Crystal  Space group  Method  Remark  E_mix (ref. YPd6Sb and YPd6Bi, both P4/mmm) [meV/atom]
Y2Pd12BiSb  No. 139  rSCAN  doubtful: it includes the strain energy of another functional's geometry  0.045